crystal; space group; method; remark; lowest optical phonon at the zone centre (negative if imaginary) [cm⁻¹]
NbSnS₄; P2/m; PBE+D3(BJ); -; 13.38
In₂Ga₃P₅; Cm; GGA-PBE; -; 62.02
CdGeN₂; P3m1; GGA-PBEsol; -; 81.95
Zr₂PtNi; Amm2; GGA-PBEsol; -; 116.9
SnGeSb2Te5; Cm; GGA-PBE; -; -61.32
β-Sn3N4; P63/m; GGA-PBE; -; 48.52
PbCdTe2; R3m; PET-OMat-S+D3(BJ) (machine-learned potential); -; 19.22
TaW₆; Fmmm; EAM (force field); -; 51.16
InGaSb₂; P3m1; PET-OMAD-S (machine-learned potential); -; 33.66
TaNbP₄; Cm; GGA-PBEsol; -; 155.0
HfMoN₂; P6̄m2; GGA-PBE; -; 147.6
In₅P₂AsSb₂; R3m; MACE-MPA-0+D3(BJ) (machine-learned potential); -; 23.39
IrCoSi2; P21; MACE-MPA-0+D3(BJ) (machine-learned potential); -; 109.2
RuCoSi2; P21; PET-OMat-S (machine-learned potential); -; 139.2
La₃Y; P6₃/mmc; PET-OMAD-S (machine-learned potential); doubtful: it relaxed to a cell whose proportions differ from the given one's by over 8%; -44.77
LiCuClBr; P3m1; PET-MAD-S 1.6 (machine-learned potential); -; 40.92
WMoSSe3; Pmn21; PET-OMat-S+D3(BJ) (machine-learned potential); -; 23.89
Al₄SiO₈; C2/m; rigid-ion Morse (force field); -; -90.43
HfTiSi4; Amm2; PET-MAD-S 1.6 (machine-learned potential); -; 149.5
CrMnTe2; P4/mmm; PET-OMat-S (machine-learned potential); -; 44.89
Cs₂TiPCl; P6̄m2; SevenNet-0 (machine-learned potential); -; 32.78
ScIn2AlN4; Cm; PET-OMAD-S+D3(BJ) (machine-learned potential); -; 90.19
Pb₅S₄Se; Immm; GGA-PBE; -; 12.48
In3Ga2P2As3; R3m; PET-OMAD-S (machine-learned potential); -; 33.59